Computed values

Compound & System & Method & Remark & Fermi-referenced Ti 2p3/2 XPS binding energy calibrated to a single measured peak [eV] \\
\hline
clean TiN(100) surface & surface Ti atom (bonded to 5 N, and to N of the adsorbate; 0.2 Å above the adsorbate-free surface's top heavy atom) beside intact adsorbed NH2, areal coverage of 0.86 per square nanometer & PBEsol ΔSCF on r2SCAN+rVV10 geometries & its lab check passed, but had no case like this; its calibration, in a metal, may not carry over & 455.28 \\
TiSi2(001) (Strukturbericht C54, clean surface) & surface Ti atom (bonded to 7 Si, and to O of the adsorbate; level with the adsorbate-free surface's top heavy atom) beside reacted O3 (split into 3 × O (on Si and Ti)), areal coverage of 0.64 per square nanometer & r2SCAN ΔSCF on r2SCAN+rVV10 geometries & its lab check passed, but had no case like this; the thin slab distorts; the surface is metastable, as it has a lower form; its calibration, in a metal, may not carry over; other products may be lower & 454.25 \\